First-principles data

r²SCAN+rVV10 predicts that a surface Mo atom (bonded to 10 Mo, and to Zn and C of the adsorbate; 0.1 Å above the adsorbate-free surface's top heavy atom) beside intact adsorbed ZnMe2 on bare Mo(110) surface (coverage 0.89 per nm²) (remark: at best metastable, as a reacted form is lower) has a lower end of the Mo–Mo bond-length range of 2.72 Å, a maximum bond distance r_max(Mo–Mo) of 3.25 Å, a surface–adsorbate Mo–Zn bond length of 2.59 Å and a surface–adsorbate Mo–C bond length of 2.69 Å.